Computed values

Task: estimate the rev-vdW-DF2 result for atomic F adsorbed on Co(0001), with a full layer of H in fcc hollows (coverage 1.19 per nm²) (remark: at best metastable, as a reacted form is lower in r2SCAN+rVV10).
Answer: shortest bond from adsorbate F to surface Co 2.09 angstrom